First-principles data

| formula | case | theory | remark | ¹⁷O quadrupolar coupling constant C_Q [MHz] |
|---|---|---|---|---|
| a-InGaZnO₄ (low density, 4.75 g/cc) | O atom (bonded to 3 Ga and 1 Zn at 1.93 to 2.10 Å), quenched, defect-free, sample ID 2 | r2SCAN with semicore states | such values missed their lab check; a learned potential made the glass; the sign means little, as η is near 1 | -1.60 |